{"formula": "indium phosphide InP3", "sg": "No. 166", "case": "(10-11) slab, In-terminated, with P beneath", "xc": "DFT-r2SCAN", "outer atoms move out from slab middle (In) [Å]": -0.39}